{"compound": "Be2Hg4TeSe5", "space_group": "Cm, No. 8", "method": "LDA", "remark": "doubtful: it includes the strain energy of another functional's geometry", "formation energy referenced to the Cmc21 phases of BeHg2Te3 and BeHg2Se3 [meV per atom]": 12.12}